Computed values

compound; symmetry; system; functional; surface energy σ [J m-2]
Ba3Bi2O7; I4/mmm; (103) facet, top layer half a layer of O, then Ba; DFT (r2SCAN); 0.71